Computed values

| Compound | Symmetry | Theory | Result |
|---|---|---|---|
| Mn3Pt5 | Im-3m | DFT (r2SCAN) | V/N 15 Å³ per atom |
| ZrCrP | P4/nmm | DFT (r2SCAN) | total magnetic moment per atom 0.0 μ_B/atom |